Simulation summary

With HSE06 (relaxed in HSE06), we obtain for missing oxygen atom in amorphous In-Ga-Zn oxide with In, Ga and Zn in the atomic ratio 1:3:2 (168-atom cell, configuration 3, Fermi energy at the conduction band edge, ½O2 reference) (remark: a learned potential made the glass; not checked against measurements) an E_f at the most stable site (q = +2) of 2.96 eV and an E_f at the most stable site (q = 0) of 2.35 eV.
With HSE06 (relaxed in HSE06), we obtain for interstitial H in amorphous Ga-Zn oxide (Ga:Zn = 1:5) (150-atom sample no. 1, Fermi level at the conduction band minimum, against ½H2) (remark: a learned potential made the glass; not checked against measurements) an E_f at the most stable site (q = +1) of -0.88 eV and a formation energy E_f at the most favorable site for charge -1, with the -1 state restricted to the hydride of 0.03 eV.
Calculations on H_i in low-density a-InGaZnO4 (ρ = 4.75 g/cm³) (168-atom cell, configuration 6, Fermi energy at the conduction band edge, ½H2 reference) with HISS (remark: a learned potential made the glass; not checked against measurements; includes a lasting rearrangement of the glass) yield a lowest formation energy over all sites for a hydroxyl next to two trapped electrons at charge -1 of -0.76 eV.
Calculations on an O vacancy in amorphous In-Ga-Zn oxide (In:Ga:Zn = 1:2:1) (171-atom sample no. 8, Fermi level at the conduction band minimum, against ½O2) with HSE06 (relaxed in HSE06) (remark: a learned potential made the glass; not checked against measurements; corrected for the glass's own relaxation) yield an E_f at the most stable site (q = +2) of 2.84 eV.
With r2SCAN, we obtain for missing oxygen atom in amorphous In-Ga-Zn oxide with In, Ga and Zn in the atomic ratio 3:2:1 (mean over samples, Fermi level at the conduction band minimum, against ½O2) (remark: a learned potential made the glass; not checked against measurements) an E_f at the most stable site (q = +2) of 1.86 eV and an E_f at the most stable site (q = 0) of 2.55 eV.
With HISS, we obtain for interstitial hydrogen in amorphous Ga2O3 (180-atom cell, configuration 7, Fermi energy at the conduction band edge, ½H2 reference) (remark: a learned potential made the glass; not checked against measurements) an E_f at the most stable site (q = +1) of 0.05 eV and a formation energy E_f at the most favorable site for charge -1, with the -1 state restricted to the hydride of -0.07 eV.
Calculations on interstitial hydrogen in amorphous In2O3 (180-atom cell, configuration 2, Fermi energy at the conduction band edge, ½H2 reference) with r2SCAN (remark: a learned potential made the glass; not checked against measurements; the trap may ionise in a larger cell; includes a lasting rearrangement of the glass) yield a lowest formation energy over all sites for a hydroxyl next to two trapped electrons at charge -1 of 0.63 eV.
Calculations on an O vacancy in amorphous In-Zn oxide (In:Zn = 1:2) (156-atom sample no. 2, Fermi level at the conduction band minimum, against ½O2) with DD-PBE0 (remark: a learned potential made the glass; not checked against measurements; corrected for the glass's own relaxation) yield an E_f at the most stable site (q = +2) of 2.15 eV and an E_f at the most stable site (q = 0) of 2.30 eV.
Calculations on H_i defect in amorphous In-Ga-Zn oxide, cation ratio In:Ga:Zn = 10:1:1 (177-atom cell, configuration 7, Fermi energy at the conduction band edge, ½H2 reference) with HSE06 (relaxed in HSE06) (remark: a learned potential made the glass; not checked against measurements) yield a formation energy E_f at the most favorable site for charge -1, with the -1 state restricted to the hydride of 0.49 eV.
Calculations on an O vacancy in amorphous In-Zn oxide (In:Zn = 2:1) (mean over samples, Fermi level at the conduction band minimum, against ½O2) with r2SCAN (remark: a learned potential made the glass; not checked against measurements) yield an E_f at the most stable site (q = +2) of 1.15 eV and an E_f at the most stable site (q = 0) of 2.49 eV.
With HSE06, we obtain for H_i defect in amorphous Ga-Zn oxide, cation ratio Ga:Zn = 2:1 (168-atom cell, configuration 7, Fermi energy at the conduction band edge, ½H2 reference) (remark: a learned potential made the glass; not checked against measurements) an E_f at the most stable site (q = +1) of -0.34 eV and a formation energy E_f at the most favorable site for charge -1, with the -1 state restricted to the hydride of 0.15 eV.
Calculations on O vacancy in amorphous In–Zn–O with a cation ratio In:Zn of 5:1 (174-atom cell, configuration 7, Fermi energy at the conduction band edge, ½O2 reference) with HSE06 (relaxed in HSE06) (remark: a learned potential made the glass; not checked against measurements; corrected for the glass's own relaxation) yield an E_f at the most stable site (q = +2) of 0.93 eV.